First-principles data

formula, symmetry, method, result
tetragonal Ba4GeAs, "P4/mmm, tetragonal", DFT (PBEsol), mean density of states in a window of roughly ±0.4 eV centred on E_F 0.639 states/eV per atom; largest normal-mode wavenumber at the simulation cell's Brillouin-zone center 130.2 cm^-1
trigonal In4Al2N3Sb3, "P3m1, trigonal", hybrid DFT (HSE06), mean density of states in a window of roughly ±0.4 eV centred on E_F 0.143 states/eV per atom